At the DFT-r2SCAN level, LaNiPd2Ga4 (R-3m) shows an energy of formation of -0.6 eV per atom. At the DFT-r2SCAN level, AlNa₂KH₆ (No. 146) shows an energy of formation of -0.2 eV per atom. According to DFT-r2SCAN, NiZn2Al (Pmmn) has an energy of formation of -0.3 eV per atom. According to DFT-r2SCAN, Mg4ZnIn5 (P4/mmm) has an energy of formation of -0.1 eV per atom. According to DFT-r2SCAN, YGa2Al (Pnma) has an energy of formation of -0.6 eV per atom. According to r2SCAN+rVV10, Si₂NCl₅ (No. 14) has an energy of formation of -1.4 eV per atom. According to DFT-r2SCAN, Ag₃SrGe₂ (No. 12) has an energy of formation of -0.2 eV per atom. At the DFT-r2SCAN level, Au₃RhY₄ (No. 123) shows an energy of formation of -0.9 eV per atom. According to DFT-r2SCAN, CuPt₂Cr (No. 123) has an energy of formation of -0.3 eV per atom. According to DFT-r2SCAN, PtCeSi (No. 109) has an energy of formation of -1.2 eV per atom. At the DFT-r2SCAN level, RhNi₄Co₅ (No. 1) shows an energy of formation of 0.0 eV per atom. According to r2SCAN+rVV10, K2Tl2SnBr6 (C2/m) has an energy of formation of -1.3 eV per atom.